At the N12 level, the K-Ba-Bi compound KBaBi in P-62m (remark: without LO-TO splitting) shows a highest zone-center phonon frequency of 140 cm⁻¹.
According to EAM (force field), the Co-Ag-Cu compound Co3AgCu4 in Cm (remark: without LO-TO splitting) has a highest zone-center phonon frequency of 278 cm⁻¹.
At the GGA-PBEsol level, orthorhombic CKNS (+3% uniaxial strain parallel to [100]) (remark: without LO-TO splitting) shows a highest zone-center phonon frequency of 2059 cm⁻¹.
According to MACE-MPA-0 (machine-learned potential), the Ti-Cr-Ag compound TiCr2Ag9 in P4/mmm (remark: without LO-TO splitting) has a highest zone-center phonon frequency of 165 cm⁻¹.
At the rVV10 level, C4H3BrN2 in P21/c (at 1 GPa) (remark: without LO-TO splitting) shows a highest zone-center phonon frequency of 3096 cm⁻¹.
According to DFT-LDA, the Sc-Mn-Ga compound ScMnGa in P4/nmm (remark: without LO-TO splitting) has a highest zone-center phonon frequency of 270 cm⁻¹.
At the HSE level, lithium magnesium yttrium sulfide (Li2MgY3S6) in C2/m (remark: without LO-TO splitting) shows a highest zone-center phonon frequency of 302 cm⁻¹.
At the SevenNet-0 (machine-learned potential) level, FeCo2Si in P4/mmm (remark: doubtful: it relaxed to a cell whose proportions differ from the given one's by over 8%; without LO-TO splitting) shows a highest zone-center phonon frequency of 330 cm⁻¹.
According to PET-OMAD-S (machine-learned potential), ordered CaAl1.5Ga2.5 in Amm2 (remark: without LO-TO splitting) has a highest zone-center phonon frequency of 381 cm⁻¹.
According to PET-OMAD-S (machine-learned potential), magnesium platinum boride (Mg2Pt4B) in Cmmm (remark: without LO-TO splitting) has a highest zone-center phonon frequency of 576 cm⁻¹.
According to GGA-PBEsol, O4SiZn2 phase II (-1% uniaxial strain parallel to [001]) (remark: without LO-TO splitting) has a highest zone-center phonon frequency of 913 cm⁻¹.
According to MACE-MPA-0 (machine-learned potential), cobalt gallium germanide (CoGaGe) in Pnma (remark: without LO-TO splitting) has a highest zone-center phonon frequency of 277 cm⁻¹.